DFT results

Task: estimate the HSE result for CaReN3 in C2/c.
Answer: formation energy -0.50 eV per atom

Task: estimate the r²SCAN result for Ra2As2O7 in P-1.
Answer: formation energy -2.23 eV per atom

Task: estimate the HSE06+D3 result for ordered Sb2Te0.75S2.25 in P-1.
Answer: formation energy -0.23 eV per atom

Task: estimate the r2SCAN+rVV10 result for TaRuSi in Ima2.
Answer: formation energy -0.69 eV per atom

Task: estimate the r²SCAN result for GaSiO3 in I4_1/a.
Answer: formation energy -2.39 eV per atom

Q: What does HSE give for scheelite ZrGeO4?
A: The formation energy is -2.66 eV per atom.

Task: estimate the r²SCAN result for Nb4CoSi in P4/mcc.
Answer: formation energy -0.35 eV per atom

Q: What does r2SCANh give for Zn8HfTi7N16 in P1?
A: The formation energy is -1.10 eV per atom.

Q: What does r²SCAN give for Be31CrO32 in Cm?
A: The formation energy is -2.88 eV per atom.

Task: estimate the r²SCAN result for SrCuSn2 in Cmcm.
Answer: formation energy -0.47 eV per atom

Q: What does r2SCAN0 give for Ca16RuSi7O32 in Cm?
A: The formation energy is -3.22 eV per atom.

Task: estimate the r2SCAN+rVV10 result for Ag2ZnSnTeS3 in Cm.
Answer: formation energy -0.39 eV per atom